First-principles data

beta-gallia in #12, Br substituting for O, charge +2, spin 1/2, on the O site with 3 Ga at a mean 1.91 Å, about C1 symmetry, nucleus: Br with 3 Ga at 2.48 to 2.64 Å and 2 O at 2.51 to 2.81 Å, part of the defect, 2.51 Å from the atom with the most spin / PBEsol on HSE06 geometries (remark: this charge is never the stable one; the isotropic part lacks core polarization) / isotropic ⁷⁹Br hyperfine coupling a 263 MHz / axial ⁷⁹Br hyperfine coupling b (A∥ = a + 2b) 246 MHz
bare Ge(100)-p(2×2), buckled-dimer reconstruction, reaction InMe2* → InMe* + Me* (further dissociation; following InMe3 → InMe2* + Me*; the grafted In is bonded to two Ge of the surface), 1.28 nm² cell / rev-vdW-DF2//r2SCAN+rVV10 (remark: not checked against measurements) / reaction energy -0.64 eV / reaction energy (to the product, at the best site found) -0.91 eV
V_O with added H near the a-HfO$_{2}$/a-Al$_{2}$O$_{3}$ interface, 0.1 Å into the amorphous Al2O3 from interface 1 / HISS (remark: one site in one model; a metastable level in HSE06; the glass itself may hold the carrier; the passivant doesn't stay bonded at the defect; the defect moves or rebonds away from this site; a nearby site is lower; a lower state of another sort isn't counted; includes a wider rearrangement of the stack; its depth differs with its charge; the same calculation in HSE06 missed its lab check) / transition level above valence band of amorphous HfO2 (+3/+2) 6.19 eV
(101) face of alpha-cristobalite SiO$_{2}$ carrying 4.9 hydroxyls per square nanometre as single silanols, C atom (in a molecule with no bond to the surface; bonded to H and 2 C; one of 5 alike) of intact adsorbed benzaldehyde, coverage 0.61 per nm² / r2SCAN ΔSCF on r2SCAN+rVV10 geometries (remark: not checked against measurements) / core-level C 1s binding-energy shift (relative to C bonded to H and 2 C in gaseous benzaldehyde, a mean over 5 such atoms) -0.18 eV / initial-state part of the C 1s shift (relative to C bonded to H and 2 C in gaseous benzaldehyde, a mean over 5 such atoms) 0.54 eV / final-state (screening) part of the C 1s shift (relative to C bonded to H and 2 C in gaseous benzaldehyde, a mean over 5 such atoms) -0.72 eV